Computed values

With RPBE//rev-vdW-DF2, we obtain for the HCOOH adsorbate on Ir(211) with an existing adlayer of 1.6 C5H4Me per nm² (1.82 nm² cell) (remark: the same calculation in rev-vdW-DF2 missed its lab check on clean surfaces) an adsorption energy E_ads (negative = bound) of -0.32 eV.
With rev-vdW-DF2, we obtain for the Rh(acac)3 adsorbate on the (211) face of Rh bearing an adlayer of 11.2 boron atoms per square nanometer (1.78 nm² cell, acac: acetylacetonate) (remark: this method missed its lab check on clean surfaces; the surface itself rearranges) an adsorption energy E_ads (negative = bound) of -2.64 eV.
Calculations on adsorbed Si3H8 on the silicon-terminated (111) surface of NiSi2 already bearing 1.7 PF3 per square nanometer (1.15 nm² cell) with RPBE//rev-vdW-DF2 (remark: the same calculation in rev-vdW-DF2 missed its lab check on clean surfaces) yield an adsorption energy E_ads (negative = bound) of 0.30 eV and an adsorption energy difference from the bare surface (positive if weaker) of 0.01 eV.
With r2SCAN+rVV10, we obtain for OH adsorbed on bare zinc-blende ZnS(110) (coverage 0.82 per nm², intact) (remark: this method missed its lab check; the gap nearly closes, so it's sensitive to the cell and method) an adsorption energy (negative if bound) of -1.24 eV.